Al(EtCp)(CH3)2 adsorbed on Al-terminated RuAl(100); RPBE//rev-vdW-DF2 (remark: the same calculation in rev-vdW-DF2 missed its lab check); adsorption energy (negative values indicate binding) -0.22 eV; E_f [reference phases: Al(s), CH4(g), H2(g)] 9.12 eV
aniline adsorbed on Ir(111), with a quarter layer of O in fcc hollows (2×2), coverage 0.98 per nm², intact; rev-vdW-DF2 (remark: not checked against measurements; a bond of the surface opens); E_ads (negative for stable adsorption) -1.77 eV
Hf(MeCp)2Me(OMe) adsorbed on α-cristobalite SiO2(101) with 2.4 OSiMe3 and 2.4 OH per nm², coverage 0.61 per nm², intact; rev-vdW-DF2//r²SCAN+rVV10 (remark: not checked against measurements; one of several forms of this termination); E_ads (negative for stable adsorption) -0.65 eV
Hf(NMe2)4 adsorbed on fluorinated monoclinic HfO2(-111), with 18.3 F per nm², coverage 0.76 per nm², intact; RPA@PBEsol//r²SCAN+rVV10 (remark: not checked against measurements; the surface is metastable, as it has a lower form; a bond of the surface opens); E_ads (negative for stable adsorption) -2.37 eV
MeOH adsorbed on bare amorphous InGaZnO4, coverage 0.86 per nm², intact; r²SCAN+rVV10 (remark: not checked against measurements; one small patch, and a learned potential made the glass); E_ads (negative for stable adsorption) -1.57 eV
Mo(CO)6 adsorbed on bare anatase TiO2(101), coverage 0.86 per nm², intact; RPA+rSE@PBEsol//r²SCAN+rVV10 (remark: not checked against measurements); E_ads (negative for stable adsorption) -0.94 eV
monatomic chlorine adsorbed on the Si-terminated (112) facet of tetragonal-phase MoSi2 after adsorption of 14.5 oxygen atoms per square nanometer, 1.24 nm² cell; r²SCAN+rVV10//rev-vdW-DF2 (remark: the same calculation in rev-vdW-DF2 missed its lab check on clean surfaces; the surface itself rearranges; the layer rearranges into a higher form than its reference, and a lower one may exist; the layer has a lower arrangement that the search missed; may include a further rebuilding of the surface); adsorption energy (negative values indicate binding) -3.58 eV; change in adsorption energy relative to the clean surface (positive = weaker binding) 0.30 eV
SiF4 precursor or reactant on a fluorinated hexagonal wurtzite ZnO(10-10) surface with 11.9 fluorine atoms per nm², coverage 0.75 per nm², intact; RPBE-D3//r²SCAN+rVV10 (remark: not checked against measurements; distant slab atoms move, so it may depend on the cell's size; the surface is metastable, as it has a lower form; a bond of the surface opens); E_ads (negative for stable adsorption) 0.46 eV
EtI adsorbed on hydroxylated α-Al2O3(0001), with 15.3 bridging OH per nm², coverage 0.73 per nm², intact; rev-vdW-DF2//r²SCAN+rVV10 (remark: not checked against measurements); E_ads (negative for stable adsorption) -0.48 eV
SiMe3(NMe2) adsorbed on Si(100)-(2×1), with one H on each dimer atom, coverage 0.85 per nm², intact; HSE06-D3//r²SCAN+rVV10 (remark: not checked against measurements); E_ads (negative for stable adsorption) -0.55 eV
H2O adsorbate on a bare β-Si3N4(0001) slab, coverage 0.67 per nm², intact; CCSD(T)-corrected RPA+rSE//r²SCAN+rVV10 (remark: not checked against measurements; the search probably missed a loosely bound state; the surface is metastable, as it has a lower form; at best metastable, as a reacted form is lower in r2SCAN+rVV10); E_ads (negative for stable adsorption) 1.25 eV
W(110) with adsorbed SiCl4; rev-vdW-DF2 (remark: this method missed its lab check); adsorption energy (negative values indicate binding) -0.59 eV; formation energy taking HCl(g), SiH4(g) and H2(g) as reference states -3.75 eV
Si(nPr)(OMe)3 adsorbed on amorphous Si2N2O with 1.7 NH2, 3.4 OH and 3.4 NH per nm², coverage 0.85 per nm², intact; ωB97M-V//r²SCAN+rVV10 (remark: not checked against measurements; one small patch, and a learned potential made the glass; the surface is metastable, as it has a lower form); E_ads (negative for stable adsorption) -0.97 eV
Zr(NEtMe)4 adsorbed on bare β-Ga2O3(010), coverage 0.49 per nm², intact; rev-vdW-DF2//r²SCAN+rVV10 (remark: not checked against measurements; partly dissociated, with a bond stretched by over 18%; the surface is metastable, as it has a lower form; a bond of the surface opens); E_ads (negative for stable adsorption) -4.92 eV
Ni(Me-amd)2 adsorbed on Ni-terminated δ-Ni2Si(100) (axes b < a < c) precovered with 6.4 CH3 per nm², 1.57 nm² cell, Me-amd: N,N'-dimethylacetamidinate; r²SCAN+rVV10//rev-vdW-DF2 (remark: the same calculation in rev-vdW-DF2 missed its lab check on clean surfaces; the surface itself rearranges; the layer rearranges into a higher form than its reference, and a lower one may exist); adsorption energy (negative values indicate binding) -1.98 eV; change in adsorption energy relative to the clean surface (positive = weaker binding) 2.64 eV
TiCl4 adsorbed at the bare (110) facet of In0.5Ga0.5As, coverage 0.69 per nm², intact; RPA+rSE@PBEsol//r²SCAN+rVV10 (remark: not checked against measurements; the alloy is an ordered stand-in); E_ads (negative for stable adsorption) -1.49 eV